DFT results

HSE06 predicts that the tantalum–hydrogen complex (Ta(Hf)–Hᵢ) in monoclinic hafnia [P2₁/c, no. 14] (charge -1, spin 1/2, about C1 symmetry, nucleus: Hf with 7 O at 2.06 to 2.23 Å, 3.95 Å from the atom with the most spin) (remark: hardly checked against measurements for such a metal; the isotropic part lacks core polarization) has a hafnium-177 hyperfine interaction tensor eigenvalue closest to zero of 6.02 MHz, a ¹⁷⁷Hf A-tensor eigenvalue of intermediate magnitude of 6.26 MHz and a hafnium-177 hyperfine interaction tensor eigenvalue farthest from zero of 7.36 MHz.